{"compound": "the 180° domain wall on (010) in polar orthorhombic (Pca21) ZrO2", "system": "with the tetragonal pattern reversed and the polar layers shifted by half a cell, at -1% biaxial strain across the polar axis", "method": "HSE06 on r²SCAN+rVV10 geometries", "remark": "not checked against measurements; the cell's two walls differ", "wall energy [mJ/m²]": 274.7, "wall-migration barrier for the entire wall advancing one step, each O staying in its own cation tetrahedron [mJ/m²]": 347.7}
{"compound": "180° polarization domain wall on the (100) plane of orthorhombic HfO2 (space group No. 29, Pca2_1)", "system": "with the tetragonal pattern kept and the polar layers in register", "method": "DFT-r2SCAN", "remark": "not checked against measurements", "wall energy [mJ/m²]": 247.8, "wall-migration barrier for the entire wall advancing one step, each O staying in its own cation tetrahedron [mJ/m²]": 116.1, "polarization change across the domain wall, O staying in its cation tetrahedron [μC/cm²]": 104.2}
{"compound": "180° polarization domain wall on the (010) plane of orthorhombic Hf0.5Zr0.5O2 (space group No. 29, Pca2_1)", "system": "with the tetragonal pattern reversed and the polar layers shifted by half a cell, cations ordered in planes that alternate along c, at -2% biaxial strain across the polar axis", "method": "r²SCAN+rVV10", "remark": "not checked against measurements", "wall energy [mJ/m²]": 348.9, "wall-migration barrier for the entire wall advancing one step, each O staying in its own cation tetrahedron [mJ/m²]": 295.4, "0 K critical field Ec for uniform domain wall translation without oxygen leaving its cation tetrahedron [MV/cm]": 24, "polarization change across the domain wall, O staying in its cation tetrahedron [μC/cm²]": 120.7, "dilation across the domain wall [pm]": 6}